Formula, Space group, System, Theory, Result
tetragonal SnO, -, "+2.4% [001] uniaxial strain, lateral dimensions fixed", PBE+D3(BJ), lowest optical phonon at the zone centre (negative if imaginary) 109.4 cm⁻¹
SrNiMnAs2, I-4m2, -, r2SCAN, volume 19.8 Å³/atom
Ba4Sc2Fe2O9, Fmmm, -, r2SCAN, net magnetic moment 0.00 μB/atom
HfGe, F-43m, on the lattice of PbGe, PBE, mean distance to the nearest neighbour 2.793 Å; mean distance from the Hf site to its 4 nearest neighbours 2.793 Å